## clean Mo(110) surface, surface Mo atom (bonded to 10 Mo, and to N of the adsorbate; 0.1 Å above the adsorbate-free surface's top heavy atom; one of 2 alike) beside the adsorbed product of the step SiMe3(NMe2) → SiMe3* + NMe2*, areal coverage of 0.89 per square nanometer
PBEsol ΔSCF on r2SCAN+rVV10 geometries results
remark: its lab check passed, but had no case like this; the product may have lower forms
Mo 3d5/2 core-electron binding energy (CEBE) from E_F on a scale anchored to one measured line: 227.74 eV
ΔBE(Mo 3d5/2) vs. the substrate peak: -0.15 eV